Calculated properties

1. EuS (No. 225), (001) facet, 8.6 Å slab: PBE net moment 3.5 μB per atom
2. CoNiCdGe (No. 99): PBEsol energy of formation -0.1 eV per atom
3. GaAlS3 (C2/m), (001) surface, 13.8 Å film: HSE06@PBE ionization potential 7.2 eV
4. MgCd2Zn3O6 (C2): B3LYP theoretical band gap 2.4 eV